Computed values

According to DFT-HSE06, B on Si's site next to Ge on Si's site in 4H-SiC [P63mc] (4H polytype, charge 0, spin 1/2, on the hexagonal site of Si and the hexagonal site of Si, about C1 symmetry) has a total spin population on the B atoms of 0.03 electrons, a total spin population on the C atoms of 0.92 electrons, a total spin population on the Ge atoms of 0.00 electrons and a total spin population on the Si atoms of 0.06 electrons.

At the PBEsol on HSE06 geometries level, the O_N–V_B complex in cubic BN [F4̄3m, #216] (charge -1, spin 1/2, about Cs symmetry) shows a total spin population on the B atoms of 0.02 electrons, a total spin population on the N atoms of 0.98 electrons and a total spin population on the O atoms of 0.00 electrons.

According to DD-PBE0 on HSE06 geometries, the B_In–Hᵢ complex in zinc-blende InP [F4̄3m, #216] (charge 0, spin 1/2, about C3v symmetry) (remark: this charge is never the stable one) has a total spin population on the B atoms of 0.13 electrons, a total spin population on the H atoms of 0.12 electrons, a total spin population on the In atoms of 0.09 electrons and a total spin population on the P atoms of 0.66 electrons.